When NiP4O11 (space group #14) is calculated with r2SCAN+U, the energy above hull is 0.0 meV/atom and the density is 2.86 g/cm³.
We ran r2SCAN+U on TlBaCeBr6 (space group P-31c) and found that its energy above hull is 62 meV/atom and its density is 4.23 g/cm³.